DFT results

## monoclinic HfTiSe<sub>4</sub> [Pc, monoclinic]
LDA results
E<sub>form</sub>: -1.1 eV atom⁻¹

## tetragonal TiYAl<sub>2</sub>O<sub>6</sub> [P4/mmm, tetragonal]
BLYP results
remark: doubtful: it includes the strain energy of another functional's geometry
E<sub>form</sub>: -2.8 eV atom⁻¹